Computed values

According to r2SCAN meta-GGA, the (111) face of double perovskite Sr<sub>2</sub>EuSbO<sub>6</sub> has a surface energy of 1.18 J/m2.

According to r2SCAN meta-GGA, the (10-11) surface of TlTiSbO6 in P312 (remark: may be polar) has a surface energy of 0.95 J/m2.

According to r2SCAN+rVV10, the (310) face of tetragonal La<sub>4</sub>InSb<sub>2</sub> in No. 122 has a surface energy of 1.00 J/m2.

According to r2SCAN meta-GGA, the (101) face of tetragonal Hf<sub>2</sub>Ni<sub>2</sub>Rh<sub>4</sub>B in No. 139 has a surface energy of 2.40 J/m2.

At the r2SCAN+rVV10 level, the (010) surface of Cd2ZnS3 in Imm2 shows a surface energy of 0.61 J/m2.

At the r2SCAN meta-GGA level, the (100) face of tetragonal GaTi<sub>8</sub>N<sub>4</sub> in No. 87 shows a surface energy of 2.14 J/m2.

According to r2SCAN meta-GGA, the (10-10) face of hexagonal Ni<sub>3</sub>InSn<sub>2</sub> in No. 191 (NM calculation) has a surface energy of 1.23 J/m2.

At the r2SCAN meta-GGA level, the (011) face of monoclinic cesium dihydrogen phosphite in No. 14 shows a surface energy of 0.15 J/m2.

According to r2SCAN+rVV10, the (210) face of tetragonal V<sub>8</sub>Sn in No. 139 has a surface energy of 2.55 J/m2.

According to r2SCAN+rVV10, the (331) face of cubic TiV<sub>2</sub>O<sub>4</sub> in No. 227 has a surface energy of 2.00 J/m2.

At the r2SCAN+rVV10 level, the (100) surface of NaSbI4 in C2/m shows a surface energy of 0.09 J/m2.

According to r2SCAN meta-GGA, the (10-10) face of hexagonal Lu<sub>2</sub>In in No. 194 has a surface energy of 1.18 J/m2.